Simulation summary

According to DFT (PBEsol), Mn2FePtNi12 in Pmmm (+2% biaxial strain in the (010) plane, other dimensions held) has a ⟨dNN⟩ of 2.500 Å, a minimum first-shell distance around Fe of 2.475 Å and a maximum first-shell bond length around iron of 2.537 Å. According to DFT (PBE), SrPbZrTiO6 in F-43m (under biaxial strain of +3.6% in the (001) plane, other dimensions fixed) has a ⟨dNN⟩ of 2.205 Å, a minimum first-shell distance around Zr of 2.101 Å and a maximum first-shell bond length around zirconium of 2.156 Å.